DFT results

Crystal; Space group; Theory; Cell volume per atom [Å³ per atom]
Pt3Zr5; P-4m2; GGA-PBEsol; 19